Computed values

monoclinic Cs₄V₂O₇ in #12
functional: r2SCAN
zz component of the V electric-field-gradient tensor in its principal axis system: 3.58 ×10²¹ V/m²
electric field gradient asymmetry η at the vanadium nucleus: 0.31
unsigned quadrupole coupling constant (QCC) of V: 4.50 MHz
position of the highest-frequency peak in the vanadium NQR spectrum: 0.954 MHz

monoclinic C₃H₇ClFN in #14
functional: HSE06
calculated direct gap Eg^dir: 6.97 eV
calculated Eg^SOC: 6.95 eV

SrCaTi2O6 in Pmc21
functional: r2SCAN
second-order elastic constant C44: 59.0 GPa
second-order elastic constant C55: 111 GPa
second-order elastic constant C66: 112 GPa

orthorhombic Y₄Pd₃Al in #25
functional: r2SCAN
Drude plasma frequency: 3.07 eV
rms Fermi velocity ⟨v_F²⟩^(1/2): 3.62 ×10⁵ m/s
ρλ: 20.9 ×10⁻¹⁶ Ω m²
min. plasma freq.: 1.91 eV
maximum plasma frequency: 3.96 eV
best-axis ρλ: 12.2 ×10⁻¹⁶ Ω m²

tetragonal MnFePd₄Ga₂ in #123
functional: r2SCAN
volume per atom: 14.4 Å3/atom

tetragonal BaIn₆Bi₂ in #123
functional: r²SCAN+rVV10
ε″ (interband, 0.5 eV): 86
ε″ (interband, 0.75 eV): 76
ε″ (interband, 1 eV): 60
ε″ (interband, 1.25 eV): 52
ε″ (interband, 1.5 eV): 45
ε″ (interband, 2 eV): 27

monoclinic Ba₂PdAg in #11
functional: r2SCAN
Ba-5d N(EF) per eV per Ba atom: 0.76
Pd-4d N(EF) per eV per Pd atom: 0.094
Ag-4d N(EF) per eV per Ag atom: 0.024

tetragonal Fe₄Ir₂GaGe in #115
functional: r2SCAN
saturation magnetization: 1.26 T
spin polarisation at the Fermi level: -32 %

orthorhombic RbPbMoF₆ in #74
functional: r²SCAN+U
Rb 4p electron count per atom (filled states): 6.0
DOS-weighted average of E − E_VBM over occupied Rb 4p states: -9.48 eV
Pb 6s electron count per atom (filled states): 1.9
DOS-weighted average of E − E_VBM over occupied Pb 6s states: -5.85 eV
Pb 6p electron count per atom (filled states): 0.7
DOS-weighted average of E − E_VBM over occupied Pb 6p states: -4.59 eV

LaAgOS in P4/nmm
functional: r2SCAN
hole eff. mass (ab plane): 0.72 m_e
mh* (∥ c): 1.5 m_e

monoclinic C₁₂H₁₄N₆O in #9
functional: r²SCAN+rVV10
zz component of the O electric-field-gradient tensor in its principal axis system: 18.8 ×10²¹ V/m²
electric field gradient asymmetry η at the oxygen nucleus: 1
unsigned quadrupole coupling constant (QCC) of O: 11.6 MHz
position of the highest-frequency peak in the oxygen NQR spectrum: 3.07 MHz

orthorhombic La₅FeAg₂ in #55
functional: r2SCAN
largest spin magnetic moment in an atom-centered sphere: 1.05 Bohr magnetons
altermagnetic stabilisation energy, min E_other − min EAM: -9.9 meV per magnetic atom